Calculated properties

CoCp2 adsorbed on amorphous Al2O3 with 7.2 OH per nm², coverage 0.90 per nm², intact by HSE06-D3//r²SCAN+rVV10 (remark: not checked against measurements; one small patch, and a learned potential made the glass; the surface is metastable, as it has a lower form) → adsorption energy (negative if bound) -0.94 eV
amorphous In2O3, O atom (neighbours In at 2.07 Å (which has 5 O), In at 2.23 Å (5 O), In at 2.23 Å (5 O), In at 2.45 Å (6 O); 2.59 Å from the defect) at interstitial H (charge -1; as H on metal; nearest metals In at 1.8 Å, In at 1.9 Å, In at 2.8 Å, In at 2.9 Å and In at 3.5 Å) by LAK on r²SCAN geometries (remark: such values missed their lab check; a learned potential made the glass; usually not the lowest form at this charge) → quadrupole coupling C_Q of ¹⁷O 1.79 MHz, field-gradient asymmetry η 0.81
Zr6CuBi2 [P-62m], r2SCAN structure by HSE06 + Boltzmann transport with a constant mean free path (remark: the same calculation in r2SCAN missed its lab check; so anisotropic that a polycrystal's value can lie far from the mean) → apparent carrier density from the size of the mean Hall coefficient at 295 K 0.567 ×10²² cm⁻³, Hall mobility at 295 K per nm of mean free path 5.71 cm²/(V s)
the gas-phase dissociative ionization e⁻ + HfCl3(NMe2) → HfCl2(NMe2)⁺ + Cl + 2 e⁻ by ωB97M-V//ωB97X-D3(BJ) (remark: not checked against measurements) → thermochemical threshold energy at 0 K 12.12 eV
amorphous Si3N4 with surface densities of 4.3 NH2 and 4.3 NH per nm², reaction Mo(CO)6 → Mo(CO)5* + CO at a full inhibitor layer of butanal (bound by butanal → C4H8O*; 0.9 per nm²), 1.16 nm² cell, gas at 10 Pa by transition-state theory on r²SCAN+rVV10 (remark: not checked against measurements; its edge-sharing tetrahedra may be unusually reactive; one patch of a glass that a learned potential made; the slab has a lower form; with estimated vibrations) → log10 of the net rate per site in s⁻¹, ignoring competing reactions (150 °C) -8.0, log10 of the net rate per site in s⁻¹, ignoring competing reactions (250 °C) -6.6, log10 of the net rate per site in s⁻¹, ignoring competing reactions (350 °C) -5.5
single Hf adatom on a free-standing pristine InSe monolayer, where it lands, in a periodic sheet of 64 atoms by r²SCAN+rVV10 → highest filled level relative to the vacuum (on the atom's side) -5.50 eV, lowest empty level relative to the vacuum (on the atom's side) -4.20 eV
amorphous InGaZnO4 (cooled at 3 K/ps), Ga atom (bonded to 4 O; 3.46 Å from the defect) at an O vacancy holding two H (charge 0; as two H on metals; the missing O was bonded to 2 In and 1 Zn; nearest metals In at 2.0 Å, In at 2.1 Å, Zn at 2.2 Å, Ga at 2.9 Å and Zn at 3.3 Å) by LAK on r²SCAN geometries (remark: such values missed their lab check; a learned potential made the glass) → quadrupole coupling C_Q of ⁷¹Ga 16.1 MHz
3C-carborundum, phosphorus–hydrogen complex (P_Si–H_i), in its lowest form at each charge by DD-r²SCAN (remark: not checked against measurements) → isotropic principal value of the elastic dipole (positive if it expands the crystal) (charge 0) -0.5 eV
hydroxylated monoclinic HfO2(001), with 7.6 bridging OH per nm², etch step *Hf + *OH + HF(g) + H2O(g) → *Hf-F + H2O(g) + H2O(g) (HF turning OH into H2O, with H2O as the proton's relay), 1.06 nm² cell by ωB97M-V//r²SCAN+rVV10 (remark: not checked against measurements) → co-adsorption energy of both molecules before reaction (negative if bound) -1.49 eV, reaction energy (from the separated reactants to the separated products) 0.26 eV, reaction energy (from the separated reactants to the adsorbed products, before desorption) -1.62 eV
MoSi2 (moly disilicide) [I4/mmm], C11b structure, in shear on (011) along [100], other stresses relaxed by GGA-PBEsol (remark: past the first instability in r2SCAN) → true shear stress (at 17.5% shear strain) 27.4 GPa, true shear stress (at 18.5% shear strain) 27.6 GPa, true shear stress (at 19.2% shear strain) 27.6 GPa, true shear stress (at 20.1% shear strain) 27.0 GPa, true shear stress (at 21% shear strain) 26.2 GPa
a-InGaZnO (In:Ga:Zn = 1:2:1), Ga atom (neighbours O at 1.85, 1.96 and 1.99 Å; H at 1.55 Å; nearest metal Zn at 3.15 Å; 1.55 Å from the defect) at an O vacancy holding one H (charge +1; as H on metal; the missing O was bonded to 3 Ga; nearest metals Ga at 1.7 Å, Ga at 2.7 Å, Zn at 3.2 Å, Ga at 3.3 Å and Zn at 3.5 Å) by HSE06 on r²SCAN geometries (remark: such values missed their lab check; a learned potential made the glass) → quadrupole coupling C_Q of ⁷¹Ga -30.6 MHz, field-gradient asymmetry η 0.88
SiOCH modeled as methylated amorphous SiO2 with 2.8 Si-CH3 and 1.4 OH groups per nm², following O-H* + WF6 → O-WF5* + HF, H2 adsorbed, 1.45 nm² cell by transition-state theory on r²SCAN+rVV10 (remark: not checked against measurements; one patch of a glass that a learned potential made; the slab may have a lower form) → log10 of the prefactor of molecular desorption in s⁻¹ (250 °C) 12.4, log10 of the rate constant of molecular desorption in s⁻¹ (150 °C) 12.5, log10 of the rate constant of molecular desorption in s⁻¹ (250 °C) 12.5, log10 of the rate constant of molecular desorption in s⁻¹ (350 °C) 12.5, log10 of the rate constant of molecular desorption in s⁻¹ (450 °C) 12.4